Crystal & Space group & Case & Functional & Remark & Result \\
\hline
Cd0.357Mg0.643SiAs2 & I-42d & random alloy & hybrid DFT (HSE06) & - & calculated band gap bowing parameter 0.05 eV \\
Pbam Bi2Al4O9(010) on P-43m Cu3NbS4(110) & - & - & r2SCAN+rVV10 & - & work of separation W_sep 0.76 J/m^2; interfacial dipole -2.69 eV \\
monoclinic Ga2O3 & - & Zr_Ga-V_O pair & hybrid DFT (HSE06) & - & total magnetization for charge state q = +1 0 μ_B; total magnetization for charge state q = 0 1 μ_B \\
SrPt2ZnGa2 & P-3m1, trigonal & - & DFT (r2SCAN) & - & V_zz(Pt) 10.8 ×10²¹ V/m²; asymmetry parameter η of the Pt EFG tensor 0.00 \\
MgTi2VO6 & R3, rhombohedral & - & r2SCAN+U & - & one-dimensional rms displacement of Mg atoms at 0 K 0.049 angstrom; one-dimensional rms displacement of Ti atoms at 0 K 0.038 angstrom; one-dimensional rms displacement of V atoms at 0 K 0.038 angstrom; one-dimensional rms displacement of O atoms at 0 K 0.053 angstrom \\
Ti3MnRu2 & P4/mmm, tetragonal & - & DFT (r2SCAN) & - & antiferromagnetic transition temperature 1200 K; spin wave (SW) bandwidth W_SW 505 meV; fastest spin-wave speed 34 km/s; lowest magnon velocity 23 km/s \\
Sr2Pd3AuBi4 & P-4m2, tetragonal & 197Au Mössbauer spectrum & r2SCAN+rVV10 & - & quadrupole splitting (QS) at the Au site -0.14 mm/s; V_zz(Au) -1.31 ×10²¹ V/m²; asymmetry parameter η of the Au EFG tensor 0.00 \\
NpOsSi & Pnma, orthorhombic & - & DFT (r2SCAN) & - & V_zz(Os) 9.92 ×10²¹ V/m²; asymmetry parameter η of the Os EFG tensor 0.34; magnitude of C_Q(Os) 206 MHz; highest-frequency Os NQR line 105 MHz \\
Ba3Ir2O9 & R-3c & 193Ir Mössbauer spectrum & DFT (r2SCAN) & - & quadrupole splitting (QS) at the Ir site -0.11 mm/s; V_zz(Ir) -0.68 ×10²¹ V/m²; asymmetry parameter η of the Ir EFG tensor 0.00 \\
YRhPt2Ge2 & P-3m1, trigonal & - & DFT (r2SCAN) & - & V_zz(Pt) 4.85 ×10²¹ V/m²; asymmetry parameter η of the Pt EFG tensor 0.00 \\
FePt4Cu3 & P4/mmm, tetragonal & - & r2SCAN + SOC & - & orbital contribution to the Fe magnetic moment with spins oriented along the c axis 0.078 μ_B; orbital contribution to the Pt magnetic moment with spins oriented along the c axis 0.036 μ_B; orbital moment of Fe for a-axis magnetisation 0.062 μ_B; orbital moment of Pt for a-axis magnetisation 0.048 μ_B \\
Y2PtAu & Amm2 & - & DFT (r2SCAN) & - & V_zz(Pt) -13.4 ×10²¹ V/m²; asymmetry parameter η of the Pt EFG tensor 0.81; V_zz(Au) -17.0 ×10²¹ V/m²; asymmetry parameter η of the Au EFG tensor 0.85; magnitude of C_Q(Au) 225 MHz; highest-frequency Au NQR line 126 MHz \\
AuIn2/In2AsP(110) metal-semiconductor junction & - & - & r2SCAN with HSE06 band edges & this method failed its lab check & E_c − E_F at the interface 0.12 eV \\
In2GeS4 & Pnma & - & HSE06 + SOC & - & undoped electrical conductivity over relaxation time at 600 K 1.3e-05 ×10¹⁸ per Ω m s \\
K4Ru2OCl10 & I4/mmm & at 300 K & r2SCAN+rVV10 & - & median free path of the heat carriers 8.2 nm; median τ of heat-carrying phonons 3.9 ps \\
amorphous Al0.8Si0.2O1.6 on GaN & - & - & DFT (r2SCAN) & a learned potential made the glass & ρ (insulator) 2.727 g/cc; relative permittivity of the insulating film at optical frequencies 2.516 \\
K3Cu2CoF9 & P4/mmm, tetragonal & - & hybrid DFT (HSE06) & - & calculated minimum direct band gap 2.66 eV \\
Ni9IrZn2 & P4/mmm, tetragonal & 193Ir Mössbauer spectrum & DFT (r2SCAN) & - & quadrupole splitting (QS) at the Ir site -0.39 mm/s; V_zz(Ir) -2.54 ×10²¹ V/m²; asymmetry parameter η of the Ir EFG tensor 0.00 \\
V2Co2Zn & P4/mbm, tetragonal & - & r2SCAN + SOC & - & orbital contribution to the Co magnetic moment with spins oriented along the c axis 0.030 μ_B; orbital moment of Co for a-axis magnetisation 0.029 μ_B \\
Ga2GeTe & I-42d & Te vacancy & hybrid DFT (HSE06) & - & ε(2+/0) − E_v 0.30 eV; E_c − ε(2+/0) 0.83 eV \\
Sc6AlSb2 & P-62m & - & DFT (r2SCAN) & - & spin stiffness D 543 meV Å²; exchange stiffness A 6.0 pJ/m \\
Zr3VCo8 & R3m, rhombohedral & - & r2SCAN + SOC & - & orbital contribution to the V magnetic moment with spins oriented along the c axis -0.016 μ_B; orbital moment of V for a-axis magnetisation -0.014 μ_B \\
Sc3MnCo2 & P4/mmm, tetragonal & - & DFT (r2SCAN) & - & V_zz(Mn) 1.91 ×10²¹ V/m²; asymmetry parameter η of the Mn EFG tensor 0.00; magnitude of C_Q(Mn) 15.2 MHz; highest-frequency Mn NQR line 4.56 MHz; V_zz(Co) 0.73 ×10²¹ V/m²; asymmetry parameter η of the Co EFG tensor 0.00 \\
BaSr2CoO5 & I4/mcm, tetragonal & - & r2SCAN + SOC & - & orbital contribution to the Co magnetic moment with spins oriented along the c axis 0.043 μ_B; orbital moment of Co for a-axis magnetisation 0.038 μ_B \\
Sr8Ir2In & C2/m, monoclinic & 193Ir Mössbauer spectrum & DFT (r2SCAN) & - & quadrupole splitting (QS) at the Ir site 0.68 mm/s; V_zz(Ir) 4.06 ×10²¹ V/m²; asymmetry parameter η of the Ir EFG tensor 0.70 \\
SnGe3O8 & Immm, orthorhombic & point defect Cl_O, Wyckoff 4j, (x, y, z) = (0.5, 0, 0.31), defect E_f minimized over growth conditions & r2SCAN with HSE06 band edges & further charges may be stable & ΔE_f(q = +1) with the Fermi energy at the VBM -0.21 eV \\
stannite Cu2CdSnS4 & I-42m, tetragonal & point defect Ni_Sn & hybrid DFT (HSE06) & - & 0–0 transition energy for hole capture starting from charge state -2 0.74 eV; relaxation energy E_rel (hole capture, initial charge -2) 0.16 eV; ⟨ħω⟩ (h⁺ capture, initial q = -2) 24 meV; luminescence band maximum for radiative capture of a hole by the defect with charge -2 0.58 eV; photoluminescence linewidth at 300 K for recombination of a valence-band hole with the defect in charge state -2 0.22 eV \\
GeVO4 & I-4, tetragonal & 300 K & r2SCAN+U & - & phononic part of the thermal conductivity 5.6 W/m-K; lattice thermal conductivity κ_l in the absence of isotopic disorder 5.6 W/m-K; lattice thermal conductivity κ_L for 100 nm grains 4.4 W/m-K; thermal diffusivity due to phonons 3.3 mm²/s; volumetric specific heat at constant volume 1.67 MJ/(m³ K); anharmonic linewidth/frequency (heat-capacity-weighted, %) 2.6 \\
MnPdTiSe4 & Cm, monoclinic & - & DFT (r2SCAN) & - & rms displacement of Mn along the a axis at 298 K 0.107 angstrom; Mn rms displacement from equilibrium along b, ⟨u_b²⟩^(1/2), at 298 K 0.113 angstrom; u_rms,∥c(Mn, 298 K) 0.113 angstrom; rms displacement of Pd along the a axis at 298 K 0.117 angstrom; Pd rms displacement from equilibrium along b, ⟨u_b²⟩^(1/2), at 298 K 0.113 angstrom; u_rms,∥c(Pd, 298 K) 0.112 angstrom \\
SnV4O12 & C2, monoclinic & 300 K & DFT (r2SCAN) & - & wavenumber below which vibrational modes carry 50% of the heat current 48 cm⁻¹ \\
Sr4AgAu & P4/mmm, tetragonal & - & DFT (r2SCAN) & - & V_zz(Au) 4.12 ×10²¹ V/m²; asymmetry parameter η of the Au EFG tensor 0.00 \\
Y2CoPt4Ge3 & P-4m2, tetragonal & - & DFT (r2SCAN) & - & V_zz(Co) -1.05 ×10²¹ V/m²; magnitude of C_Q(Co) 10.7 MHz; highest-frequency Co NQR line 2.29 MHz \\